Simulation summary

formula; space group; system; functional; remark; result; experiment
AlCdScO4; R3m; neutral Cd antisite on the Sc site, 28-atom cell; DFT (PBE); -; "net spin magnetisation per cell 1 μ_B; maximum spin magnetic moment on a single atom 0.150 μ_B"; -
W (tungsten); -; (110)-oriented surface, 11.2 Å film; DFT (r2SCAN); -; vacuum work function 4.86 eV; work function 5.3 eV (bcc, single crystal, (110) face, thermionic emission)
α-cristobalite germanium oxide(001) slab; P4_12_12; 18.0 Å film; DFT (r2SCAN); -; ionisation energy 8.33 eV; -
AlScMgO4(11-20) slab; R3m; 4.9 Å film; hybrid DFT (HSE06); -; theoretical energy gap 4.70 eV; -
Ni3Pd2; I4/mmm; -; SevenNet-l3i5 (machine-learned potential); doubtful: it relaxed to a cell whose proportions differ from the given one's by over 8%; stiffness matrix element C44 47.91 GPa; -
CsScW2O8; P-3m1; -; DFT-LDA; doubtful: it includes the strain energy of another functional's geometry; heat of formation -2.78 eV/atom; -
RuGe; Pm-3m; neutral Ge antisite on the Ru site, 32-atom cell, Ru-rich; DFT (PBEsol); doubtful; defect formation energy 3.60 eV; -
Si2GeC; P-4m2; -; DFT-LDA; -; volume per atom 14.5 Å³ per atom; -
cubic strontium titanium oxide; -; neutral Sr vacancy, 40-atom cell, from the pure elements; MACE-MPA-0+D3(BJ) (machine-learned potential); -; defect formation energy 8.39 eV; -
AlNaAsI(110) slab; Fmmm; 8.8 Å film; DFT (PBE); -; electron affinity (EA) 3.73 eV; -
D022 tantalum trialuminide(100) slab; -; 7.7 Å film; rev-vdW-DF2; -; mean density of states in a window of roughly ±0.2 eV centred on E_F 0.538 states/eV per atom; -
ScTaS6; Pm; neutral S vacancy (site 6 of 6), 32-atom cell; r2SCAN+D3(BJ); doubtful: the moment doesn't fit the electron count, so bands are partly filled on this k-mesh; "net spin magnetisation per cell 1.777 μ_B; maximum spin magnetic moment on a single atom 0.231 μ_B"; -
Sn3TaSe8; P2/m; two-dimensional crystal, 1 layer; PBE+D3(BJ); -; mean density of states in a window of roughly ±0.2 eV centred on E_F 0.158 states/eV per atom; -
alpha′-InAg3; Pm-3m; neutral In antisite on the Ag site, 32-atom cell; DFT (PBE); doubtful; mean density of states in a window of roughly ±0.4 eV centred on E_F 0.326 states/eV per atom; -
In3AlGa2P3As3; P31m; (10-10) surface, 12.3 Å film; DFT (PBE); -; electron affinity (EA) 3.94 eV; -
Janus PtSSe; P3m1; sheet, 1 layer; PBE+D3(BJ); -; heat of formation -0.26 eV/atom; -
CoNi2Al3; P-3m1; (10-10) surface, 10.5 Å film; PET-MAD-S 1.6 (machine-learned potential); -; surface formation energy 2.23 J/m2; -
Cd2NF; R-3m; -; DFT (PBEsol); -; volume per atom 14.3 Å³ per atom; -
TaAs2; C2/m; -; optB88-vdW; doubtful: it includes the strain energy of another functional's geometry; heat of formation -0.39 eV/atom; -
BiSbSeTe2; P-1; P substituting for Se, 1 in 6; PBE+D3(BJ); -; "theoretical widest DOS gap near the Fermi level E_F 0.345 eV; theoretical energy separation between the highest filled and lowest empty states 0.000 eV"; -
TaNbSb2; Imm2; (100) surface, 5.5 Å film; PET-OMAD-S (machine-learned potential); -; surface formation energy 1.79 J/m2; -
Mo3WS8; Pmm2; neutral S vacancy (site 1 of 4), 24-atom cell; HSE06@PBE; -; "theoretical widest DOS gap near the Fermi level E_F 0.877 eV; theoretical energy separation between the highest filled and lowest empty states 0.877 eV"; -
SiGe5N8; Pm; -; AM05; -; "theoretical widest DOS gap near the Fermi level E_F 2.377 eV; theoretical energy separation between the highest filled and lowest empty states 2.377 eV"; -
ilmenite cadmium metastannate(11-20) slab; R-3; 8.2 Å film; DFT (PBEsol); -; "average distance from each atom to its closest neighbor 2.066 Å; z_max − z_min of the slab's atomic positions 7.400 Å; shortest interatomic distance 1.991 Å"; -
wurtzite indium(III) antimonide(11-20) slab; -; 6.8 Å film; DFT-LDA; -; "average distance from each atom to its closest neighbor 2.788 Å; z_max − z_min of the slab's atomic positions 5.068 Å; shortest interatomic distance 2.771 Å"; -
Ru2VTa; P4/mmm; -; DFT (PBEsol); -; "mean density of states in a window of roughly ±0.2 eV centred on E_F 0.976 states/eV per atom; mean Fermi velocity ⟨v_F⟩ 3.489 10⁵ m/s"; -
In2Bi; P-6m2; neutral In vacancy (11-fold site), 27-atom cell; DFT (PBEsol); -; "mean radial shift ⟨Δr⟩ of the defect's first neighbours (negative if inward) -0.008 Å; largest host-atom relaxation distance 1.689 Å"; -
ReO3-type scandium trifluoride; -; -; DFT (PBE); doubtful; hole effective mass (harmonic mean over directions) 3.442 m₀; -
WMoSi2O8; Immm; -; DFT (PBE); doubtful: it includes the strain energy of another functional's geometry; heat of formation -2.17 eV/atom; -
zinc blende hafnium monocarbide; -; -; HSE06@PBE; doubtful: the step to a band edge, which was taken from another method's bands, may not hold here; theoretical energy gap 0.92 eV; -
B2 RhSc(110) slab; Pm-3m; 6.8 Å film; DFT (PBEsol); -; surface formation energy 1.84 J/m2; -
3R-silver gallium oxide(11-20) slab; -; 4.5 Å film; DFT-LDA; -; electron affinity (EA) 4.89 eV; -